Calculations on thermal ALD of Ni on Ni(111) from Ni(EtCp)2, then H2O (doses: 10 Pa for 2 s then 100 Pa for 10 s, with 5 s purges) with a mean-field microkinetic model on optB88-vdW//rev-vdW-DF2 (worse than guessing on published processes) (remark: this model missed its lab check; the model has no sink for the precursor's carbon, so any that stays limits growth; no growth of Ni, with solid C favoured; that may be false, as this functional puts deposition too far uphill) yield a net Ni growth per cycle (100 °C) of 0.00 atoms/nm², a net Ni growth per cycle (200 °C) of 0.00 atoms/nm² and a net Ni growth per cycle (300 °C) of 0.00 atoms/nm².

With CCSD(T)//ωB97X-D3(BJ), we obtain for the protolytic elimination of H2 from SiH2Cl2 + CH3SH to form SiHCl2SCH3 in the gas phase (remark: the same calculation in ωB97M-V missed its lab check on activation energies) an activation enthalpy at 298 K (from separated reactants, singlet path) of 184.0 kJ/mol.

Calculations on a regular Si-O bond near the interface of amorphous HfO2 on amorphous SiO2 (1.3 Å into the amorphous SiO2 from interface 1, total charge 0, reaction: among the atoms of Si-O + NH3, a step that breaks Hf-O, Hf-O, Si-O, Si-N and N-H and forms Si-N and O-H) with HISS (remark: one path at one site in one model; a more direct path may be much lower; may include a change elsewhere in the stack; not checked against measurements) yield a forward barrier of 1.56 eV and a reverse barrier of 1.20 eV.

Calculations on the (H_i + V_Sc) complex in C-type Sc2O3 (charge 0, C1 symmetry, local vibrational mode: the 3rd highest of 4, mainly a stretch of O-O) with r²SCAN (remark: its lab check passed, but had no case like this) yield a harmonic wavenumber of 829 cm-1, a harmonic wavenumber (¹⁸O in place of ¹⁶O at the defect's O) of 806 cm-1 and a harmonic wavenumber (¹⁸O in place of ¹⁶O at an O 1.50 Å from the defect's O) of 806 cm-1.

Calculations on the wet chemical oxidation of the Cd-Te bond in CdTe (cluster model Cd(OH)(H2O)2-TeH) by aqueous Br2 (reactants plus 3 explicit H2O, etchant conc. 1 M, multistep oxidative route) with ωB97M-V/SMD//B3LYP-D4 (remark: this method missed its lab check; no saddle was found, so a constrained structure stands in for it; in ωB97M-V/SMD it lies below a neighboring minimum, so is no barrier from that side; a structure keeps a stray imaginary mode; includes the metal's uptake of water; the metal may hold too few waters) yield a Gibbs energy of the second transition state relative to the separated reactants (Br-Br breaks, 25 °C) of -87.2 kJ/mol.

With GGA-PBEsol, we obtain for the band of the bend of OH bonded to Al and Hf (the lower in wavenumber of 2 such; one mode per cell) at the reacting site after the step O-H* + HfCl4 → O-HfCl3* + HCl on AlN(10-10) with 1 ML OH atop surface Al and 1 ML H atop surface N (one per site) (lateral cell size 0.9 nm²) (remark: not checked against measurements; the product may have lower forms; less sure, as it couples to atoms that were held) an infrared intensity (per cell, field normal to the surface) of 16 km/mol.

Calculations on Ta at the fcc Rh Σ9 (221)[1-10] symmetric tilt GB (1 solute atom per 0.87 nm²) with GGA-PBEsol (remark: only its sign in r2SCAN was checked against measurements) yield a Rice-Wang change in the work of separation per solute atom (negative if embrittling) (solute at its most stable site on either fracture surface) of -0.23 eV.

With rev-vdW-DF2//r²SCAN+rVV10, we obtain for the removal of one surface atom as NH3(g) on GaN(10-10), with one OH on each top Ga and one H on each top N, after adsorbing 1.0 HCl per nm² (0.99 nm² cell) (remark: not checked against measurements; a rebuilt layer, which a real surface needn't reach; an upper bound) a removal energy (at the easiest site found, with any ligands taken from the surface) of 0.52 eV.

With PBEsol ΔSCF on r²SCAN+rVV10 geometries, we obtain for a surface Hf atom (bonded to 6 O, and to N of the adsorbate; 1.0 Å below the adsorbate-free surface's top heavy atom) beside reacted ZrCp(NMe2)3 (turned into C11H24N3Zr (with H from the slab, on Hf and O)) on hydroxylated monoclinic HfO2 (001) facet with 7.6 μ-OH groups per nm² (surface coverage 0.95 nm⁻²) (remark: its lab check passed, but had no case like this; its calibration, in a metal, may not carry over; other products may be lower; less sure for a transition metal in a compound) a core-level Hf 4f7/2 binding energy (from the vacuum level of the adsorbate-free surface, calibrated to one measured line) of 21.12 eV.

With rev-vdW-DF2, we obtain for an ordered monolayer of the sulfonic acid C6H6O3S (R-SO3H → RSO3* + ½ H2, R = phenyl) on adsorbate-free Co(0001) surface (2-molecule cell, 3.81 molecules/nm²) (remark: this kind of calculation missed its lab check; such tilts were far too large) a mean tilt of the tails from the surface normal of 3 degrees.

Calculations on the aqueous cleavage of the Ge-O bond of Ge(OH)-OGeOH (a cluster model of GeO) by HF with H3O⁺ (3 further explicit waters, etchant at 1 mol/L, its parts already together, associative path) with ωB97M-V/SMD//B3LYP-D4 (remark: this method missed its lab check; no saddle was found, so a constrained structure stands in for it) yield an electronic energy of the first transition state relative to the separated reactants (Ge-O forms) of -48.1 kJ/mol.

Calculations on an In atom (bonded to 6 O; 2.37 Å from the defect) at an O vacancy (charge +2; the missing O was bonded to 4 In; nearest metals In at 2.4 Å, In at 2.4 Å, In at 2.4 Å, In at 2.5 Å and In at 3.1 Å) in In2O3 (amorphous) with HSE06 on r²SCAN geometries (remark: such values missed their lab check, which had only other elements; a learned potential made the glass) yield a quadrupole coupling C_Q of ¹¹⁵In of -110 MHz.

Calculations on the dissociation of adsorbed TaCl5 into adsorbed TaCl4 and adsorbed Cl on the Si-terminated (10-12) surface of TaSi2 precovered with 7.9 Cl per nm² (simulation cell of 1.53 nm² in the surface plane) with harmonic transition-state theory on optB88-vdW//rev-vdW-DF2 (remark: the same calculation in rev-vdW-DF2 missed its lab check on clean surfaces' barriers; the surface itself rearranges; the layer rearranges into a lower form than its reference; the layer has a lower arrangement that the search missed; the saddle has no imaginary mode on a rigid slab; counts from the reactant's rearranged layer; the top may be too high, as its layer is in a higher form than the reactant's; may include a further rebuilding of the surface; may be too fast, as any rise to the separated fragments isn't counted) yield a log10 of the forward rate constant in s⁻¹ (200 °C) of -7.7, a log10 of the forward rate constant in s⁻¹ (300 °C) of -4.3 and a log10 of the forward rate constant in s⁻¹ (400 °C) of -1.9.

Calculations on the reaction Ru(EtCp)2* → Ru(EtCp)* + (EtCp)* on Al-terminated RuAl(100) precovered with 1.2 (EtCp) per nm² (simulation cell of 1.61 nm² in the surface plane) with harmonic transition-state theory on RPBE//rev-vdW-DF2 (remark: the barrier may be too high, as the path starts above the reactants' lowest state; the layer rearranges into a higher form than its reference, and a lower one may exist; the search may have missed a lower arrangement of the layer; the saddle is mainly another motion than the bond's breaking; may be too fast, as any rise to the separated fragments isn't counted; the reactant is unbound in this method, so this means little) yield a log10 of the forward rate constant in s⁻¹ (200 °C) of -15.9, a log10 of the forward rate constant in s⁻¹ (300 °C) of -10.9 and a log10 of the forward rate constant in s⁻¹ (400 °C) of -7.3.

Calculations on the point defect Ta_i in alpha-Al2O3 (R-3c) (charge +1, spin 1, about S6 symmetry, nucleus: O with 4 Al at 1.87 to 2.23 Å and 1 Ta at 2.15 Å, 2.15 Å from the atom with the most spin, mean of 6 alike) with DD-PBE0 on HSE06 geometries yield an isotropic ¹⁷O hyperfine coupling a of 0.87 MHz, an axial ¹⁷O hyperfine coupling b (A∥ = a + 2b) of 2.49 MHz, a quadrupole coupling eQVzz/h of ¹⁷O of -1.45 MHz and a net spin on the atom (in its Voronoi cell) of 0.082 electrons.

Calculations on one Fe atom dissolved in the fluorosilicate dielectric (SiOF) with 7% F (defect charge +1, EF at mid-gap, mean over cells (lowest-energy site in each)) with r²SCAN+rVV10 on r²SCAN geometries (remark: not checked against measurements; the glass is a bond-switching model) yield a solution energy (against bulk Fe) of 2.88 eV and a solution energy (against a free Fe atom) of -2.01 eV.

With r²SCAN, we obtain for solute Fe atoms in Ni2Si (Pnma) (chemical-potential range limited by precipitation of the pure elements or by vacancies forming spontaneously, without other compounds as competing phases) (remark: not checked against measurements) an equilibrium activation energy of diffusion as an interstitial, from its most stable site (Ni-rich) of 4.42 eV and an equilibrium activation energy of diffusion as an interstitial, from its most stable site (Si-rich) of 4.57 eV.

Calculations on the aqueous oxidation of the Si-Si bond of Si(OH)3-SiH2SiH3 (a cluster model of silicon) by H2O2 (3 further explicit waters, etchant at 1 mol/L, multistep oxidation) with ωB97M-V/SMD//B3LYP-D4 (remark: this method missed its lab check) yield a gas-phase electronic part of the Gibbs energy barrier at 25 °C of -18.4 kJ/mol, a continuum solvation part of the Gibbs energy barrier at 25 °C of 61.4 kJ/mol, a zero-point part of the Gibbs energy barrier at 25 °C of 7.1 kJ/mol, a thermal enthalpy part of the Gibbs energy barrier at 25 °C of -4.9 kJ/mol and an entropic (-TΔS) part of the Gibbs energy barrier at 25 °C of 62.2 kJ/mol.

Calculations on the aqueous cleavage of the Hf-O bond of Hf(OH)3-OY(OH)2(H2O) (a cluster model of doped or mixed HfO2) by F⁻ (microsolvated by 3 extra waters, 1 mol/L etchant, metal binds the entering ligand first) with r²SCAN-D4/SMD//B3LYP-D4 (remark: this method missed its lab check; the change with temperature is unreliable; the metal has fewer neighbors than in many solids, so may react far more easily than its film; the metal may hold too few waters; ωB97M-V's barriers on metals are below measured ones; forms with a further bridge, which can be much lower, were left out) yield a log10 of the Eyring rate per bond in s⁻¹ (80 °C, 1 mol/L of etchant) of 6.2.

With DD-RSH-CAM, we obtain for the point defect Ta_i in InAl3As4 (P-43m) (alloy with ordered site occupancies) (remark: a lower state may be missing; this method missed its lab check) a highest stable charge of 2 e and a lowest stable charge of -1 e.

Calculations on Be on Si's site in 3C-SiC (F-43m) (3C polytype, charge -1, spin 1/2, about C3v symmetry, nucleus: Si with 4 C at 1.86 to 1.90 Å, 1.86 Å from the atom with the most spin, mean of 3 alike) with HSE06 (remark: the isotropic part lacks core polarization) yield an isotropic ²⁹Si hyperfine coupling a of 26.5 MHz and an axial ²⁹Si hyperfine coupling b (A∥ = a + 2b) of 0.73 MHz.

Calculations on F elimination from adsorbed SiF3CH3 to adsorbed SiF2CH3 on Si-terminated ZrSi2(021) (lattice axes c < a < b) with harmonic transition-state theory on RPBE//rev-vdW-DF2 (remark: DFT didn't follow the whole path) yield a log10 of the backward rate constant in s⁻¹ (300 °C, per site at unit coverages) of 3.3 and a log10 of the reaction probability per collision from the gas (300 °C) of -11.9.

With HSE06, we obtain for the point defect K_Ta in orthorhombic Ta3N5 (Wyckoff position 8f, coordinated by 6 N at 2.09 Å on average) (remark: a further charge may be stable) a highest stable charge of 4 e.

Calculations on the point defect Pt_i in cubic BAs with r²SCAN with HSE06 band edges (remark: a lower state may be missing) yield a zero phonon line (electron capture at charge +1) of 1.48 eV.

With PW6B95-D3(BJ)//ωB97X-D3(BJ), we obtain for the bimolecular gas-phase exchange TiH2F2 + SiH4 → TiH3F + SiH3F (remark: not checked against measurements) a reaction enthalpy at 298 K of 110.4 kJ/mol.

Calculations on an O atom (bonded to 1 Ga and 2 Zn; 1.49 Å from the defect) at interstitial H (charge -1; as a hydroxyl; nearest metals Ga at 2.1 Å, Ga at 2.3 Å, In at 2.4 Å, Zn at 2.7 Å and Zn at 3.2 Å) in non-crystalline In–Ga–Zn oxide with [In]:[Ga]:[Zn] = 2:3:1 with HSE06 on r²SCAN geometries (remark: such values missed their lab check; a learned potential made the glass; the structure isn't a minimum in HSE06; metals trap two of the electrons, and in HSE06 such forms are almost never as stable as charge +1; the sign means little, as η is near 1) yield a quadrupole coupling C_Q of ¹⁷O of 2.34 MHz.

With PBE0-D3(BJ) on r²SCAN+rVV10 geometries, we obtain for the reaction Zn-O + H2 → Zn-H + H-O of one molecule with one Zn-O bond in amorphous phase of InGaZnO4 (one scissile bond (1.97 Å, chosen for a low TS), attacked Zn center bound to 4 O, leaving-group O to 2 Zn and 2 In at 84°, 113° and 166° to the scissile bond) (remark: barely checked against measurements; a learned potential made the glass; probably about 0.2 eV too low, to judge by coupled cluster on molecules; the search is unsure in glasses with a metal; reducing the cations instead may be far more favourable) a transition-state energy (relative to the free gas and the empty glass) of 0.81 eV and an activation barrier (from the molecule's lowest state beside the bond) of 0.68 eV.

With rev-vdW-DF2, we obtain for Al replacing one Ge atom in isolated 1L puckered GeSe (remark: such values missed their lab check) a transition level above valence band (+1/0) of 0.52 eV, a transition level below conduction band (+1/0) of 0.67 eV, a transition level relative to the vacuum level (+1/0) of -4.19 eV, a transition level above valence band (0/-1) of 0.84 eV, a transition level below conduction band (0/-1) of 0.35 eV and a transition level relative to the vacuum level (0/-1) of -3.87 eV.

With PBE0-D3(BJ) on r²SCAN+rVV10 geometries, we obtain for the reaction Si-H + HBr → Si-Br + H2 of one molecule with one Si-H bond in a-SiCN:H (21 at.% H, Si46N32C26H28) (one 1.5 Å bond taken as typical, bond lengths at the attacked Si: 1.50 Å to H and 1.78, 1.82, 1.97 Å to C, outgoing H attached to 1 Si) (remark: not checked against measurements; the glass is a bond-switching model; this glass's gap and easiest reactions may be those of defects) an energy of the molecule beside the bond before it reacts (relative to the free gas and the empty glass) of -0.63 eV.

Calculations on CH3CH2CH/Ir(100) with RPBE//rev-vdW-DF2 (remark: the same calculation in rev-vdW-DF2 missed its lab check) yield a formation energy (against CH4(g) and H2(g)) of 2.34 eV.

With r²SCAN, we obtain for a Ga atom (neighbours O at 1.79, 1.88 and 1.90 Å; nearest metal Ga at 2.96 Å; 2.49 Å from the defect) with the most spin in its sphere at an O vacancy holding one H (charge 0; as H on metal; the missing O was bonded to 4 Ga; nearest metals Ga at 1.9 Å, Ga at 2.1 Å, Ga at 2.5 Å, Ga at 2.5 Å and Ga at 2.6 Å) in amorphous InGaO_x (In/Ga = 1/5) (remark: not checked against measurements; a learned potential made the glass; it may ionize in a larger cell; this method's Ga and In couplings were 30 to 70% too small in two measured radicals; the isotropic part lacks core polarization; this form is never the stable one in HSE06) an isotropic ⁶⁹Ga hyperfine coupling of 2521 MHz, a principal ⁶⁹Ga hyperfine value (smallest in size) of 2445 MHz, a principal ⁶⁹Ga hyperfine value (middle in size) of 2448 MHz and a principal ⁶⁹Ga hyperfine value (largest in size) of 2670 MHz.

Calculations on La migration by the vacancy mechanism in RuSi (Pm-3m) (on Ru's site, paired with a vacancy of Ru) with r²SCAN (remark: not checked against measurements; an upper bound; activation energies built on it missed their lab check) yield a migration barrier (in all three dimensions) of 3.25 eV and a top of the highest hop in which the guest moves (above the lowest guest-vacancy pair) of 0.52 eV.